Simulation summary

1. aluminum gallium nitride (AlGaN2) (Cm, no. 8): MACE-MPA-0 (machine-learned potential) ΔH_mix relative to GaN (P63mc) and AlN (P63mc) 2.177 meV/atom